{"compound": "a bilayer of HfSSe (Se-Hf-S from the bottom) on GaSe sliding from AbbA BaC to AbbA CbA stacking", "system": "sites lettered from the bottom, anions in capitals, strained to a common lattice", "method": "r2SCAN+rVV10", "remark": "not checked against measurements; the shear stress is rough", "peak interlayer shear stress (out of AbbA CbA stacking) [MPa]": 333}